{"formula": "amorphous HfO2 surface bearing 6.7 OH groups per nm²", "case": "reaction [C5H7O2]* + Hf(NEtMe)4 → NEtMe* + [C5H7O2]Hf(NEtMe)3* (Hf(NEtMe)4 = tetrakis(ethylmethylamido)hafnium) at a full inhibitor layer of acetylacetone (enol) (bound by Hacac + OH* → C5H7O2* + H2O; 3.3 per nm²), less one molecule per cell,, 1.19 nm² cell", "xc": "HSE06-D3(BJ)//r²SCAN+rVV10", "remark": "not checked against measurements; one patch of a glass that a learned potential made; other bonds change too", "reaction energy with the products still adsorbed, referenced to the separated reactants [eV]": 0.02}
{"formula": "the reaction CH3C(CH3)N* → CH3C(CH2)N* + H* on Ni/Si-terminated NiSi(111)", "xc": "RPBE//rev-vdW-DF2", "remark": "not checked against measurements", "reaction energy with each species adsorbed separately [eV]": -0.39}
{"formula": "OH/NH-covered β-Si3N4(0001), with 6.0 OH nm⁻² and 6.0 NH nm⁻²", "case": "reaction N-H* + RuO4 → N-RuO3(OH)*, 1.50 nm² cell", "xc": "HSE06-D3(BJ)//r²SCAN+rVV10", "remark": "not checked against measurements; its electronic state is in doubt; the slab has a lower form", "reaction energy with the products still adsorbed, referenced to the separated reactants [eV]": 1.54}
{"formula": "O-precovered Ru(0001) (θ = 0.25 ML, hcp hollows, 2×2 structure)", "case": "reaction aniline → C6H7N* (in which its C bonds to the surface's O), 1.01 nm² cell", "xc": "optB88-vdW//r²SCAN+rVV10", "remark": "not checked against measurements", "energy of the adsorbed products relative to the separated reactants, with surface annealing [eV]": -1.31}